Q: What does r2SCAN+rVV10 with HSE06 band edges give for InGaO3 (0001) grown on InSe (0001) (P63/mmc)?
A: The ΔEv (InGaO3 relative to InSe) is -1.30 eV and the ΔEc (InGaO3 relative to InSe) is 0.87 eV.

Q: What does HSE06 give for AlP (111)A grown on GaP (111)B, fit 3 (remark: not checked against measurements)?
A: The ΔEv (AlP relative to GaP) is -0.60 eV and the ΔEc (AlP relative to GaP) is -0.55 eV.
As measured, the interface of AlP with GaP (zincblende) has a valence band offset of 0.55 eV (GaP's edge is the higher).

Q: What does HSE06 give for CdSnP2 (100) grown on AlInAs2 (001) [zincblende (100)], fit 3 (remark: not checked against measurements)?
A: The ΔEv (CdSnP2 relative to AlInAs2) is -0.18 eV and the ΔEc (CdSnP2 relative to AlInAs2) is -0.39 eV.

Task: estimate the r2SCAN+rVV10 with HSE06 band edges result for Cu2MgSiSe4 (110) grown on InPO4 (010).
Answer: ΔEv (Cu2MgSiSe4 relative to InPO4) 3.03 eV and ΔEc (Cu2MgSiSe4 relative to InPO4) 0.62 eV